## K$_{2}$Ag$_{2}$TiSe$_{4}$ (C222), neutral Ti on the Ag site (Ti$_{\mathrm{Ag}}$) (site 2 of 2), 36-atom cell, from the pure elements
SOGGA results
remark: doubtful: it includes the strain energy of another functional's geometry
energy of formation: -0.4 eV

## In$_{2}$GaSb$_{3}$ (P2$_{1}$), Al incorporated on the Ga sublattice (Al$_{\mathrm{Ga}}$), 1 in 4
r2SCAN+D3(BJ)-ATM results
remark: doubtful: it includes the strain energy of another functional's geometry
substitution energy E$_{sub}$: -0.1 eV

## V4Pd5 (I4/mmm)
PBEsol results
atomic volume: 14 Å³ per atom

## Zn$_{5}$S$_{4}$Se (I$\bar{4}$)
BEEF-vdW results
hole effective mass m$_{h}$* harmonically averaged over directions: 0.358 m₀

## Cs2RhF4Cl2 (I4/mmm), (100) surface, 10.4 Å film
HSE03 results
electron affinity: 5.6 eV

## TiNiAl$_{6}$ (C2/m), (010)-oriented surface, 3.9 Å film
PBEsol results
vacuum work function: 4.3 eV

## Ta2Se (P4/nmm), sheet, 3 layers
LDA results
density of states within about 0.2 eV of the Fermi energy: 0.670 states/eV per atom

## RbAgO$_{2}$ (Cmcm), (100)-oriented surface, 11.6 Å film
HSE06 results
computed E$_{gap}$: 2.3 eV

## lead borophosphate (P3$_{1}$21), neutral P self-interstitial (P$_{\mathrm{i}}$), 24-atom cell
HSE06 results
computed largest gap near E$_{F}$: 2.229 eV
computed E$_{LUMO}$ − E$_{HOMO}$: 2.229 eV
M$_{tot}$ per cell: 1 Bohr magnetons
max. atomic spin moment m$_{s}$: 0.139 Bohr magnetons

## Zn$_{4}$Ge$_{4}$Te$_{3}$Se (P3m1)
vdW-DF3-opt2 results
formation energy: 0.0 eV/atom

## Rb$_{2}$K$_{2}$Zn$_{2}$SiGe (Amm2)
HSE06 results
formation energy: -0.1 eV/atom

## Y$_{2}$BiSbO$_{8}$ (Cmmm)
HSE06 results
computed E$_{gap}$: 2.1 eV

## V$_{2}$Ru$_{3}$In (P4/mmm), neutral vanadium on the In site, 24-atom cell, from the pure elements
r2SCAN results
remark: doubtful: it includes the strain energy of another functional's geometry
energy of formation: 0.2 eV

## Si3C (P-6m2), P substituting for C, 1 in 8
HSE06 results
density of states within about 0.4 eV of the Fermi energy: 0.100 states/eV per atom

## tetragonal YC2 (I4/mmm), W substituting for Y, 1 in 16
AM05 results
remark: doubtful: it includes the strain energy of another functional's geometry
substitution energy E$_{sub}$: 4.2 eV

## Cu2SnS3 (Fdd2), (010) surface, 11.4 Å film
PBEsol results
electron affinity: 4.8 eV